Calculated properties

Task: estimate the r²SCAN+rVV10 result for a surface O atom (bonded to 3 Zn; 2.7 Å below the adsorbate-free surface's top heavy atom) beside intact adsorbed SiMe3Cl on fluorinated ZnO(10-10) surface of wurtzite, 11.9 F per nm² (θ = 0.75 nm⁻²) (remark: the surface is metastable, as it has a lower form; at best metastable, as a reacted form is lower; a bond of the surface opens).
Answer: O-Zn bond length (min) 1.87 Å and longest O–Zn bond length 1.90 Å